Calculated properties

Q: What does HSE06 give for the oxygen self-interstitial in ferroelectric orthorhombic HfO$_2$ (remark: the host may rearrange around O_i(+2))?
A: The metastable transition level ε(2+/+) measured from the VBM is 1.09 eV and the metastable transition level ε(2+/+) measured down from the CBM is 4.99 eV.

Q: What does r²SCAN give for a pair made of the arsenic vacancy and a silicon atom occupying an aluminum lattice site in B3 AlAs (remark: Si_Al–v_As can rearrange into a lower defect)?
A: The metastable transition level ε(2+/+) measured from the VBM is 0.68 eV and the metastable transition level ε(+/0) measured from the VBM is 0.72 eV.